Simulation summary

Compound & Symmetry & Case & Theory & Result \\
\hline
In3GaSe3S & P3m1 & Hg substituting for In (site 2 of 3), 1 in 12 & PBE+D3(BJ) & unit-cell parameter a 3.939 angstrom; c-axis lattice parameter 15.94 angstrom; ⟨d_NN⟩ (dopant site, 4-fold coordination) 2.697 angstrom; per-atom volume change ΔV/V_0 -1.038 % \\
niobium(IV) sulfide & P4₂/mnm, #136 & (001) surface, 8.2 Å thick film & DFT (LDA) & electronic DOS in a window of about ±0.2 eV centered on the Fermi energy 0.545 states/eV per atom \\